Calculations on the (101̄0) facet of YCuPb intermetallic (P6₃mc) (15.8 Å film) with HSE06 yield a computed band gap of 0.00 eV.